Crystal; Symmetry; Method; Result
GaAl2Sb3; P3m1; DFT-r2SCAN; "length of lattice vector a 4.362 Å; c lattice constant 10.68 Å; crystal density 4.614 g/cc; mean nearest-neighbour distance 2.667 Å; distance from aluminum to the closest atom in its first coordination shell 2.671 Å; distance from Al to its farthest first-shell neighbor 2.680 Å"
MgBeSe2; Cm; DFT-PBEsol; bulk modulus B 61 GPa